Simulation summary

Calculations on the etch step (*Si)2SiCl2 + Cl(g) → (*Si)SiCl3 + *Si• (Cl• breaking the Si-Si back bond; once the site has reacted with 1 HCl) on silicon (100)-(2×1) with a single hydrogen on each dimer atom (cell area 1.18 nm²) with r²SCAN+rVV10 (remark: not checked against measurements; the radical is already chemically bound; without the halogen atom's spin-orbit coupling) yield an adsorption energy before reaction (negative if bound) of -1.35 eV.

Calculations on the reaction O-SiCl3* + H2O → O-SiCl2(OH)* + HCl (co-reactant's ligand exchange; following O-H* + SiCl4 → O-SiCl3* + HCl; the grafted Si is bonded to one O of the surface) on α-cristobalite SiO2(101) with 4.9 single silanols per nm² (1.63 nm² cell) with ωB97M-V//r²SCAN+rVV10 (remark: not checked against measurements) yield an adsorption energy before reaction (negative if bound) of -0.67 eV, a reaction energy (from the separated reactants to the separated products) of -0.32 eV, a reaction energy (from the separated reactants to the separated products, at the best site found) of -0.46 eV, a reaction energy (from the separated reactants to the adsorbed products, before desorption) of -0.78 eV and a desorption energy of the gaseous product of 0.46 eV.

With RPBE//r²SCAN+rVV10, we obtain for the reaction AsH3(g) + Cl* → AsH2* + HCl(g) (exchange with a surface group; the two bonds swap partners) at a surface Ge atom next to Si on Cl/Si(001)-(2×1) surface (simulation cell of area 2.36 nm²) (remark: not checked against measurements) an adsorption energy before reaction (negative if bound) of 0.08 eV, a reaction energy (from the separated reactants to the separated products) of 0.12 eV and a reaction energy (from the separated reactants to the adsorbed products, before desorption) of 1.09 eV.

Calculations on the reaction CH4(g) + H* → CH3* + H2(g) (exchange with a surface group; the two bonds swap partners) at a surface Si atom at a step's edge on H-terminated 4H-SiC(0001̄) with bilayer steps (surface supercell of 2.62 nm²) with r²SCAN+rVV10 (remark: not checked against measurements) yield an adsorption energy before reaction (negative if bound) of -0.14 eV, a reaction energy (from the separated reactants to the separated products) of 0.37 eV, a reaction energy (from the separated reactants to the adsorbed products, before desorption) of 0.34 eV and a desorption energy of the gaseous product of 0.04 eV.

Calculations on the reaction SiH4(g) + H* → SiH3* + H2(g) (exchange with a surface group; the molecule's Si atom gives one of its own H atoms to the leaving group, and takes the surface's) at a surface Ge atom on Ge(111) surface covered with adsorbed hydrogen (surface supercell of 1.25 nm²) with RPBE//r²SCAN+rVV10 (remark: not checked against measurements) yield an adsorption energy before reaction (negative if bound) of 0.12 eV, a reaction energy (from the separated reactants to the separated products) of -0.08 eV, a reaction energy (from the separated reactants to the adsorbed products, before desorption) of -0.07 eV and a desorption energy of the gaseous product of -0.01 eV.

Calculations on the etch step (*N)SiF3 + PF5(g) → *N(PF4) + SiF4(g) (PF5 breaking the last Si-N back bond; once the site has reacted with 2 HF; the site also has a dative bond) on NH₂/NH-terminated β-Si₃N₄(0001) (6.0 and 6.0 nm⁻², respectively) (cell area 1.50 nm²) with ωB97M-V//r²SCAN+rVV10 (remark: not checked against measurements; the reference surface relaxed to a lower form) yield an adsorption energy before reaction (negative if bound) of -0.32 eV.